Calculations on C4H9PO4Se in Pc, monoclinic (under 2 GPa pressure) with HSE06+D3 yield a calculated band gap of 4.75 eV. With TPSSh, we obtain for RbKLiP in P21/m, monoclinic a calculated band gap of 1.56 eV. With HSE06@PBE, we obtain for ZrSiC2 in P3m1 (-0.75% biaxial strain in the (0001) plane) a calculated band gap of 0.82 eV. Calculations on NiPd2CuSn4 in C2/m, monoclinic with HISS yield a calculated band gap of 0.00 eV. In experiments on unstrained CuGaSe2 (I-42d), the band gap is 1.68 eV (bulk). Calculations on chalcopyrite copper gallium diselenide in I-42d, tetragonal (shear strain of +1.2% between the [110] and [001] directions) with HSE06 hybrid DFT yield a calculated band gap of 1.37 eV. With SCAN0, we obtain for La3AsS3 in P21/m, monoclinic a calculated band gap of 1.70 eV. With HISS, we obtain for CaPdMn in Imma, orthorhombic (remark: not the ground state) a calculated band gap of 0.00 eV. With LDA (VWN), we obtain for VPtS4 in Cm, monoclinic (FM configuration) a calculated band gap of 0.00 eV.